With DFT (PBEsol), we obtain for TiMnAlGa (I4/mmm) an energy of mixing from TiMnAl2 and TiMnGa2 in the P4/mmm structure of -3.938 meV/atom, a Poisson's ratio (Hill average) of 0.255, a longitudinal speed of sound in a polycrystal of 6.323 km/s, a transverse speed of sound in a polycrystal of 3.624 km/s and an elastic Debye temperature of 497.0 K.